Computed values

YZr2 (P6/mmm) by a learned potential, which relaxed it where DFT didn't => volume from machine-learning force field relaxation without DFT refinement 25.23 Å3/atom, formation energy from geometry optimization with a machine learning interatomic potential alone 0.073 eV/atom, ΔE$_{hull}$ from MLFF-only structural relaxation 73 meV atom⁻¹
ScNb5GaSi3 (Amm2) by a learned potential, which relaxed it where DFT didn't => volume from machine-learning force field relaxation without DFT refinement 16.25 Å3/atom, formation energy from geometry optimization with a machine learning interatomic potential alone -0.647 eV/atom, ΔE$_{hull}$ from MLFF-only structural relaxation 54 meV atom⁻¹
rhombohedral Al$_3$CuLi$_2$ (#166) by a learned potential, which relaxed it where DFT didn't => volume from machine-learning force field relaxation without DFT refinement 16.22 Å3/atom, formation energy from geometry optimization with a machine learning interatomic potential alone -0.119 eV/atom, ΔE$_{hull}$ from MLFF-only structural relaxation 88 meV atom⁻¹
YIr3BeGa (P-6m2) by a learned potential, which relaxed it where DFT didn't => volume from machine-learning force field relaxation without DFT refinement 15.73 Å3/atom, formation energy from geometry optimization with a machine learning interatomic potential alone -0.642 eV/atom, ΔE$_{hull}$ from MLFF-only structural relaxation 83 meV atom⁻¹
cubic BePtBa (#198) by a learned potential, which relaxed it where DFT didn't => volume from machine-learning force field relaxation without DFT refinement 22.37 Å3/atom, formation energy from geometry optimization with a machine learning interatomic potential alone -0.481 eV/atom, ΔE$_{hull}$ from MLFF-only structural relaxation 127 meV atom⁻¹
orthorhombic Zn$_2$RbF$_5$ (#65) by the learned potential PET-MAD, at its own relaxed structure and not DFT's => volume from machine-learning force field relaxation without DFT refinement 13.16 Å3/atom, formation energy from geometry optimization with a machine learning interatomic potential alone -2.721 eV/atom, ΔE$_{hull}$ from MLFF-only structural relaxation 30 meV atom⁻¹
tetragonal Ca$_4$Sb$_2$N (#139) by a learned potential, which relaxed it where DFT didn't => volume from machine-learning force field relaxation without DFT refinement 25.79 Å3/atom, formation energy from geometry optimization with a machine learning interatomic potential alone -1.096 eV/atom, ΔE$_{hull}$ from MLFF-only structural relaxation 68 meV atom⁻¹
tetragonal PdBe$_2$S$_3$ (#131) by a learned potential, which relaxed it where DFT didn't => volume from machine-learning force field relaxation without DFT refinement 15.55 Å3/atom, formation energy from geometry optimization with a machine learning interatomic potential alone -1.007 eV/atom, ΔE$_{hull}$ from MLFF-only structural relaxation 21 meV atom⁻¹
trigonal Hf$_2$NI$_2$ (#164) by a learned potential, which relaxed it where DFT didn't => volume from machine-learning force field relaxation without DFT refinement 21.59 Å3/atom, formation energy from geometry optimization with a machine learning interatomic potential alone -1.128 eV/atom, ΔE$_{hull}$ from MLFF-only structural relaxation 209 meV atom⁻¹
NiSi4P5 (I-4) by a learned potential, which relaxed it where DFT didn't => volume from machine-learning force field relaxation without DFT refinement 17.26 Å3/atom, formation energy from geometry optimization with a machine learning interatomic potential alone -0.166 eV/atom, ΔE$_{hull}$ from MLFF-only structural relaxation 91 meV atom⁻¹
orthorhombic PdLiSb (#63) by a learned potential, which relaxed it where DFT didn't => volume from machine-learning force field relaxation without DFT refinement 18.50 Å3/atom, formation energy from geometry optimization with a machine learning interatomic potential alone -0.616 eV/atom, ΔE$_{hull}$ from MLFF-only structural relaxation 31 meV atom⁻¹
monoclinic NaP$_2$ (#11) by the learned potential PET-MAD, at its own relaxed structure and not DFT's => volume from machine-learning force field relaxation without DFT refinement 24.08 Å3/atom, formation energy from geometry optimization with a machine learning interatomic potential alone -0.351 eV/atom, ΔE$_{hull}$ from MLFF-only structural relaxation 61 meV atom⁻¹